DFT results

* Ta3W4Cr (space group P4/mmm): PBEsol+DMFT largest lasting moment of a d shell in the paramagnet 0.062 μB, largest instantaneous moment of a d shell 1.858 μB, mass enhancement of the quasiparticles 1.027